DFT results

ordered AgGaSe0.5S1.5 (space group C2, monoclinic) / r2SCAN / r2SCAN-BTE phonon thermal conductivity at 300 K, maximised over all directions 0.87 W/(m K)
LuNaO2 (space group R-3m, rhombohedral) / r2SCAN / crystallographic density Dx 7.28 g/cc / energy above the convex hull of competing phases -141 meV atom⁻¹ / E_coh per atom 5.81 eV atom⁻¹
MoPb3O6 (space group C2/c, monoclinic) / r²SCAN+rVV10 / calculated band gap 2.46 eV
θ-Ni2Si (space group P63/mmc), (0001) surface, no spin / r2SCAN / work function Φ 4.45 eV [experiment: Ni2Si (Pnma): work function 4.9 eV]
OsSbSe (space group P21/c), (010) surface / r²SCAN+rVV10 / γ_surf 1.45 J/m2
HfMoN2 (space group P63/mmc) / HSE06 / cell volume per atom 10.9 Å^3/atom
Ba2MnTe3 (space group Pnma) / r2SCAN / phonon mean free path at 50% cumulative lattice thermal conductivity at 300 K (BTE, r2SCAN) 17.1 nm / τ_4ph⁻¹/τ_tot⁻¹ for heat-carrying modes (r2SCAN-BTE, T = 300 K) 9.5 % / κL/κL,bulk for a grain size of 50 nm (r2SCAN, 300 K) 71.6 %
BeLiAs (space group P4/nmm, tetragonal) / HSE06 / E_f -0.57 eV atom⁻¹
Al2CaO4 (space group Fd-3m, cubic) / r2SCAN / calculated band gap 4.95 eV
BaBiSb (space group P21/m) / Meep, on r²SCAN / ER of the wire-grid polarizer (WGP) at 365 nm 25.6 dB / transmission of the wire grid at 365 nm 65 %
V6O13 (space group Fmmm, orthorhombic) / r2SCAN / plasma frequency anisotropy ωp,mid/ωp,max along the principal axes 0.29 / solar absorptance of a flat surface 69 % / visible light transmission (VLT) at 10 nm film thickness 75 % / −Re(ε)/Im(ε) at a wavelength of 633 nm 0.00 / 633 nm reflectivity 32 % / reflectivity difference ΔR between polarisations at λ = 633 nm 39 points
Pt2CoTi (space group P4/mmm, tetragonal) / r2SCAN / cell volume per atom 14.0 Å^3/atom